- Pd2CuAgSn8 (space group I4/mmm, no. 139): MACE-MPA-0 (machine-learned potential) transverse speed of sound in a polycrystal 1.521 km/s, elastic Debye temperature 176.4 K
- Cd5S2SeTe2 (space group I-4m2): r²SCAN (remark: without LO-TO splitting) top optical phonon 259 cm⁻¹